crystal; space group; system; theory; remark; result
AgAl5; P3m1; Cu dopant on an Ag site (site 2 of 2), 1/8 substitution; hybrid DFT (HSE06); -; ΔE_sub -0.09 eV
RuPt8; I4/mmm; -; DFT (PBEsol); -; formation energy from the elements 0.02 eV/atom
Cu2P; -; (111)-oriented film, about 12 Å thick, with palladium in place of the outermost copper; hybrid DFT (HSE06); -; calculated energy gap 0.00 eV
KGa3; F222; Sn substituting for Ga (4-fold site), 1 in 18; DFT (r2SCAN); -; ΔE_sub 0.71 eV
Cu4MnTe4; I-42m; -; PBEsol+DMFT; -; calculated energy gap 0.00 eV
CaPdAu; C2/m; neutral vacancy on the Ca sublattice, calculated in a cell of 36 atoms; r²SCAN+D3(BJ); -; density of states within about 0.4 eV of the Fermi energy 0.341 states/eV per atom
Ti3Pd4; R-3; -; DFT (r2SCAN); -; "lattice constant a 11.82 angstrom; unit-cell parameter c 5.395 angstrom"
Cd2InVAs4; I-4; -; DFT (PBEsol); -; "lattice constant a 5.983 angstrom; unit-cell parameter c 11.53 angstrom"
CaZnO2 (10-10) surface; P3_121; t_film = 11.0 Å; HISS; -; calculated minimum direct band gap 4.512 eV
Ca2MgNi2; P4/mbm; neutral vacancy on the Ni sublattice, calculated in a cell of 30 atoms; HSE03; -; density of states within about 0.4 eV of the Fermi energy 0.494 states/eV per atom
NiNbO4 (0 0 1) surface; C2/m; t_film = 6.1 Å; DFT (r2SCAN); -; surface energy per unit area 0.68 J/m²
FeCo3; I4/mmm; (100) surface, 7.0 Å film; DFT (r2SCAN); -; electron work function 4.43 eV
MoIr2Al (1 1 0) surface; P4/mmm; t_film = 4.0 Å; HISS; -; calculated energy gap 0.00 eV
W2SnS4Se2; P1; Cl dopant on a S site (site 4 of 4), 1/16 substitution; hybrid DFT (HSE06); doubtful: it includes the strain energy of another functional's geometry; ΔE_sub 0.07 eV
RhTeBr; P3m1; 2D form, 1 layer thick; DFT (r2SCAN); doubtful; ionization potential (IP) 5.62 eV
Ba2SrSeO6 (1 1 0) surface; Fm-3m; t_film = 5.9 Å; r²SCAN+SOC; -; ionization potential (IP) 4.30 eV